formula & symmetry & functional & formation energy [eV atom⁻¹] \\
\hline
TiZr$_2$S$_6$ & P-31m & r2SCAN+D4 & -1.69 \\